ZrCr$_{5}$P$_{3}$ (100) [P2$_{1}$/m], top layer Cr, then P / DFT (r2SCAN) / work function: 4.16 eV
Ba$_{3}$AgUS$_{6}$ (01$\bar{1}$2) [R$\bar{3}$c], top layer half a layer of BaAg, then S, from the bulk band edges / r2SCAN+rVV10 / electron affinity: 2.31 eV
Cu$_{3}$AsS$_{3.583}$Se$_{0.417}$ [I$\bar{4}$2m], chemically disordered alloy / DFT (r2SCAN) / mean nearest neighbour distances (Cu–S): 2.28 Å / mean nearest neighbour distances (Cu–Se): 2.40 Å / mean nearest neighbour distances (As–S): 2.27 Å / mean nearest neighbour distances (As–Se): 2.39 Å
Sc$_{5}$Sb$_{4}$Te (001) [Immm], top layer half a layer of ScTe, then Sb / r2SCAN+rVV10 / work function: 3.41 eV
TmZnSn$_{2}$ (112) [P4/nmm], top layer Sn, then Tm$_{2}$Zn$_{2}$Sn$_{2}$ / DFT (r2SCAN) / tensile surface stress averaged over directions: 1.5 N/m
SiC [P63mc], O migration by the interstitial mechanism, 4H, charge -2 / DFT (r2SCAN) / migration barrier (within the (0 0 1) plane): 2.98 eV / upper bound on the migration barrier (in all three dimensions): 3.20 eV
La$_{21}$Mn$_{8}$Sn$_{7}$C$_{12}$ (110) [Fm$\bar{3}$m], top layer 2 Sn, then 2 La and 5 La / DFT (r2SCAN) / tensile surface stress averaged over directions: 0.5 N/m
Cs$_{5}$U$_{2}$S$_{4}$ICl$_{8}$ [Immm], neutral V$_{\mathrm{Cl}}$ defect, site 8l at 0 0.24 0.14, Cl-rich / r2SCAN+rVV10 / unrelaxed formation energy: 3.62 eV
Cd$_{4}$Te$_{3}$S (110) [Pmn2$_{1}$], top layer Te, then Cd and Te / r2SCAN+rVV10 / outer atoms move out from slab middle (Te): 0.14 Å
Cs$_{3}$NpO$_{4}$(OH)$_{2}$·3H$_{2}$O (111) [C2/c], top layer H (out of OH), then O (out of OH), H (out of OH), CsH, H, O (out of OH) and OH / DFT (r2SCAN) / filled surface states above valence top: 0.15 eV / empty surface states below conduction bottom: 0.17 eV / tensile surface stress averaged over directions: 0.4 N/m
Zr$_{2}$Te$_{3}$ [R$\bar{3}$] / r2SCAN+rVV10 / formation energy: -1.08 eV per atom
BaSe$_{2}$ [C2/c], N$_{\mathrm{Se}}$ defect, in the growth that favours it most / r2SCAN+rVV10 with HSE06 band edges / formation energy with Fermi level at valence band top (charge +1): 3.46 eV / formation energy with Fermi level at valence band top (charge 0): 4.12 eV / formation energy with Fermi level at valence band top (charge -1): 5.26 eV
Ca$_{2}$Al$_{2}$O$_{5}$ [Fmmm], Li$_{\mathrm{Ca}}$ defect, in the growth that favours it most / r2SCAN with HSE06 band edges (remark: further charges may be stable) / formation energy with Fermi level in mid gap: 0.14 eV
alpha-SnSe [Pnma, no. 62], Tm-for-Sn substitution, in the growth that favours it most / r2SCAN+rVV10 with HSE06 band edges (remark: further charges may be stable) / formation energy with Fermi level in mid gap: 1.04 eV
BaNi$_{2}$Si (010) [Pmmn], top layer Ni, then BaSi / DFT (r2SCAN) / work function: 3.20 eV
double perovskite Ba$_{2}$YSbO$_{6}$, small hole polaron / DFT (r2SCAN) / trapping energy: 0.37 eV / level above valence band: 1.51 eV / distortion energy: 1.14 eV
YNiPb (100) [Pnma], top layer Y, then NiPb / DFT (r2SCAN) / surface energy: 1.24 J/m²
Cu$_{2}$Al$_{2}$TeSe$_{3}$ [C2], Cu$_{\mathrm{Al}}$ defect / hybrid DFT (HSE06) / transition level above valence band (-1/-2): 1.00 eV / transition level below conduction band (-1/-2): 1.09 eV
cubic InP [F$\bar{4}$3m], P$_{\mathrm{In}}$–Sn$_{\mathrm{In}}$ pair / hybrid DFT (HSE06) / net spin moment (charge +3): 0 μB / net spin moment (charge +2): 1 μB / net spin moment (charge +1): 0 μB
MgO [Fm$\bar{3}$m], V$_{\mathrm{Mg}}$–V$_{\mathrm{O}}$ pair / hybrid DFT (HSE06) (remark: shallow levels aren't counted) / highest stable charge: 1 e / lowest stable charge: -2 e
Ba$_{2}$GeSb$_{4}$S$_{10}$ [P4$_{2}$/mbc], Fe$_{\mathrm{Sb}}$ defect, site 8h at 0.04 0.84 0, in the growth that favours it most / r2SCAN+rVV10 with HSE06 band edges / formation energy with Fermi level in mid gap: 1.16 eV
PdGe$_{2}$ (100) [Fm$\bar{3}$m], top layer 2 Ge, then Pd / DFT (r2SCAN) / work function: 4.24 eV
GaZr2(PO4)3 [R-3c], (11-20) surface, ending in 2 O over half a plane of O, P, half a plane of O, 2 P, 2 O and 4 O, from the bulk band edges / hybrid DFT (HSE06) / ionization potential: 11.21 eV
Ba$_{2}$TiIrO$_{6}$ (111) [Fm$\bar{3}$m], top layer half a layer of Ir, then BaO$_{3}$ / DFT (r2SCAN) / tensile surface stress averaged over directions: -2.3 N/m